Calculated properties

Q: What does a dielectric-dependent hybrid+SOC give for the junction between β-Ga₂O₃ and β-Al₀.₂₅In₀.₂₅Ga₁.₅O₃, coherently strained to (010)-oriented β-Ga₂O₃?
A: The electron barrier from the first layer into the second is 0.00390 eV, the computed first layer's gap is 5.04 eV and the computed second layer's gap is 5.02 eV.

Task: estimate the a dielectric-dependent hybrid+SOC result for the junction between K₀.₅Na₀.₅TaO₃ and Ba₀.₅Sr₀.₅GeO₃, coherently strained to (001)-oriented CaSnO₃ (remark: this method failed a lab check: barrier for electrons).
Answer: electron barrier from the first layer into the second -2.24 eV

Task: estimate the HSE06+SOC result for GaN/Al0.375Ga0.625N on GaN(0001).
Answer: electron barrier from the first layer into the second 0.416 eV, computed first layer's gap 3.22 eV and computed second layer's gap 3.88 eV

Q: What does HSE06+SOC give for the junction between InGaAs (In content 43.75%) and In₀.₂₅Al₀.₄₃₇₅Ga₀.₃₁₂₅As, coherently strained to (001)-oriented In₀.₃₇₅Al₀.₆₂₅As?
A: The electron barrier from the first layer into the second is 0.491 eV, the hole barrier from the first layer into the second is 0.223 eV, the computed first layer's gap is 0.719 eV and the computed second layer's gap is 1.43 eV.

Task: estimate the HSE06+SOC result for the junction between Ge and SiGe (Ge content 53.125%), coherently strained to (001)-oriented Si₀.₅₅Ge₀.₄₅.
Answer: electron barrier from the first layer into the second -0.187 eV, hole barrier from the first layer into the second 0.489 eV, computed first layer's gap 0.674 eV and computed second layer's gap 0.977 eV

Task: estimate the HSE06+SOC result for the junction between GaAs and HgZnS (Hg content 50%), coherently strained to (110)-oriented GaAs (remark: this method failed a lab check: barrier for electrons).
Answer: electron barrier from the first layer into the second -0.752 eV

Task: estimate the a dielectric-dependent hybrid+SOC result for the junction between PbZrO₃ and LaInO₃, coherently strained to (001)-oriented LaInO₃ (remark: this method failed a lab check: barrier for electrons).
Answer: electron barrier from the first layer into the second 0.580 eV

Q: What does HSE06+SOC give for In0.25Al0.75As0.8125P0.1875/In0.3125Al0.375Ga0.3125As0.0625P0.9375 on GaAs(001)?
A: The electron barrier from the first layer into the second is 0.0237 eV, the hole barrier from the first layer into the second is 0.201 eV, the computed first layer's gap is 1.85 eV and the computed second layer's gap is 2.08 eV.

Task: estimate the HSE06+SOC result for the junction between InAlP (In content 37.5%) and Zn₀.₃₇₅Mg₀.₆₂₅S₀.₅Se₀.₅, coherently strained to (110)-oriented Ge (remark: this method failed a lab check: barrier for electrons).
Answer: electron barrier from the first layer into the second 0.151 eV

Task: estimate the HSE06+SOC result for the junction between GaSb and In₀.₃₁₂₅Al₀.₁₂₅Ga₀.₅₆₂₅As₀.₂₅Sb₀.₇₅, coherently strained to (001)-oriented AlAs₀.₂₅Sb₀.₇₅.
Answer: electron barrier from the first layer into the second -0.240 eV, hole barrier from the first layer into the second 0.134 eV, computed first layer's gap 0.650 eV and computed second layer's gap 0.544 eV

Task: estimate the HSE06+SOC result for the junction between Si₀.₀₉₃₇₅Ge₀.₈₁₂₅Sn₀.₀₉₃₇₅ and GaAs, coherently strained to (110)-oriented GaAs (remark: this method failed a lab check: barrier for electrons).
Answer: electron barrier from the first layer into the second 0.0945 eV

Q: What does a dielectric-dependent hybrid+SOC give for the junction between Ba₀.₅Sr₀.₅HfO₃ and La₀.₅Bi₀.₅In₀.₅Y₀.₅O₃, coherently strained to (001)-oriented La₀.₅Bi₀.₅In₀.₅Y₀.₅O₃ (remark: this method failed a lab check: barrier for electrons)?
A: The electron barrier from the first layer into the second is -0.804 eV.

Task: estimate the HSE06+SOC result for the junction between Al₀.₁₂₅Ga₀.₈₇₅As₀.₂₅P₀.₇₅ and AlGaP (Al content 50%), coherently strained to (001)-oriented GaP.
Answer: electron barrier from the first layer into the second -0.224 eV, hole barrier from the first layer into the second 0.432 eV, computed first layer's gap 2.00 eV and computed second layer's gap 2.21 eV

Task: estimate the HSE06+SOC result for the junction between AlAs and AlP, coherently strained to (110)-oriented GaAs₀.₆₂₅P₀.₃₇₅.
Answer: electron barrier from the first layer into the second -0.187 eV, hole barrier from the first layer into the second 0.545 eV, computed first layer's gap 1.78 eV and computed second layer's gap 2.14 eV

Task: estimate the a dielectric-dependent hybrid+SOC result for β-Al0.25In0.25Ga1.5O3/β-Al0.5Ga1.5O3 on β-In0.25Ga1.75O3(010).
Answer: electron barrier from the first layer into the second 0.418 eV, computed first layer's gap 4.90 eV and computed second layer's gap 5.24 eV

Task: estimate the HSE06+SOC result for the junction between ZnTe and ZnMgSe (Zn content 43.75%), coherently strained to (110)-oriented ZnSe₀.₁₈₇₅Te₀.₈₁₂₅.
Answer: electron barrier from the first layer into the second -0.802 eV, hole barrier from the first layer into the second 1.30 eV, computed first layer's gap 2.02 eV and computed second layer's gap 2.52 eV

Q: What does HSE06+SOC give for the junction between ZnCdSe (Zn content 56.25%) and Hg₀.₀₆₂₅Zn₀.₁₈₇₅Cd₀.₁₂₅Mg₀.₆₂₅Se, coherently strained to (001)-oriented InP?
A: The electron barrier from the first layer into the second is 0.336 eV, the hole barrier from the first layer into the second is 0.453 eV, the computed first layer's gap is 1.78 eV and the computed second layer's gap is 2.56 eV.

Q: What does HSE06+SOC give for the junction between Al₀.₅Ga₀.₅As₀.₈₁₂₅Sb₀.₁₈₇₅ and In₀.₁₈₇₅Ga₀.₈₁₂₅As₀.₅₆₂₅Sb₀.₄₃₇₅, coherently strained to (001)-oriented InP?
A: The electron barrier from the first layer into the second is -0.404 eV, the hole barrier from the first layer into the second is -0.381 eV, the computed first layer's gap is 1.36 eV and the computed second layer's gap is 0.576 eV.

Q: What does HSE06+SOC give for Si0.09375Ge0.90625/ZnS0.75Se0.0625Te0.1875 on GaAs(110) (remark: this method failed a lab check: barrier for electrons)?
A: The electron barrier from the first layer into the second is 0.0159 eV.

Task: estimate the HSE06+SOC result for the junction between AlGaAs (Al content 50%) and AlGaAs (Al content 93.75%), coherently strained to (001)-oriented Al₀.₅Ga₀.₅As.
Answer: electron barrier from the first layer into the second -0.231 eV, hole barrier from the first layer into the second 0.255 eV, computed first layer's gap 1.96 eV and computed second layer's gap 1.98 eV

Q: What does HSE06+SOC give for the junction between AlN and AlGaN (Al content 50%), coherently strained to (0001)-oriented Al₀.₃₅Ga₀.₆₅N?
A: The electron barrier from the first layer into the second is -0.797 eV, the computed first layer's gap is 5.27 eV and the computed second layer's gap is 4.27 eV.

Q: What does HSE06+SOC give for In0.0625Ga0.9375As/In0.375Ga0.625As on GaAs(001)?
A: The electron barrier from the first layer into the second is -0.248 eV, the hole barrier from the first layer into the second is -0.121 eV, the computed first layer's gap is 1.19 eV and the computed second layer's gap is 0.823 eV.

Task: estimate the HSE06+SOC result for InAs0.5P0.5/In0.4375Al0.5625As on InP(001).
Answer: electron barrier from the first layer into the second 0.542 eV, hole barrier from the first layer into the second 0.152 eV, computed first layer's gap 0.834 eV and computed second layer's gap 1.53 eV

Task: estimate the HSE06+SOC result for the junction between ZnS and ZnSTe (Te content 25%), coherently strained to (001)-oriented ZnS₀.₆₈₇₅Se₀.₃₁₂₅.
Answer: electron barrier from the first layer into the second -0.0537 eV, hole barrier from the first layer into the second -0.924 eV, computed first layer's gap 3.26 eV and computed second layer's gap 2.28 eV

Task: estimate the a dielectric-dependent hybrid+SOC result for the junction between β-Al₁.₂₅In₀.₂₅Ga₀.₅O₃ and β-Ga₂O₃, coherently strained to (001)-oriented β-Ga₂O₃.
Answer: electron barrier from the first layer into the second -0.651 eV, computed first layer's gap 5.92 eV and computed second layer's gap 5.04 eV

Q: What does a dielectric-dependent hybrid+SOC give for the junction between SrHfO₃ and PbTiO₃, coherently strained to (001)-oriented KNbO₃ (remark: this method failed a lab check: barrier for electrons)?
A: The electron barrier from the first layer into the second is -2.44 eV.

Q: What does a dielectric-dependent hybrid+SOC give for the junction between β-Al₀.₂₅In₀.₂₅Ga₁.₅O₃ and β-(Al₀.₁₂₅Ga₀.₈₇₅)₂O₃, coherently strained to (001)-oriented β-Ga₂O₃?
A: The electron barrier from the first layer into the second is 0.195 eV, the computed first layer's gap is 5.04 eV and the computed second layer's gap is 5.23 eV.

Q: What does HSE06+SOC give for Al0.6875Ga0.3125As/GaAs0.9375Sb0.0625 on GaAs(001)?
A: The electron barrier from the first layer into the second is -0.308 eV, the hole barrier from the first layer into the second is -0.513 eV, the computed first layer's gap is 1.95 eV and the computed second layer's gap is 1.13 eV.

Q: What does HSE06+SOC give for the junction between AlAs and ZnSTe (Te content 25%), coherently strained to (110)-oriented GaAs (remark: this method failed a lab check: barrier for electrons)?
A: The electron barrier from the first layer into the second is -0.197 eV.

Task: estimate the HSE06+SOC result for the junction between GaSb and InGaSb (In content 50%), coherently strained to (001)-oriented GaSb.
Answer: electron barrier from the first layer into the second -0.104 eV, hole barrier from the first layer into the second -0.157 eV, computed first layer's gap 0.589 eV and computed second layer's gap 0.328 eV

Task: estimate the HSE06+SOC result for GaAs/In0.5Al0.5As0.5625P0.4375 on GaAs(001).
Answer: electron barrier from the first layer into the second 0.265 eV, hole barrier from the first layer into the second 0.342 eV, computed first layer's gap 1.30 eV and computed second layer's gap 1.91 eV

Q: What does HSE06+SOC give for GaAs0.6875P0.3125/AlAs0.125P0.875 on GaAs(001)?
A: The electron barrier from the first layer into the second is -0.454 eV, the hole barrier from the first layer into the second is 0.769 eV, the computed first layer's gap is 1.55 eV and the computed second layer's gap is 1.86 eV.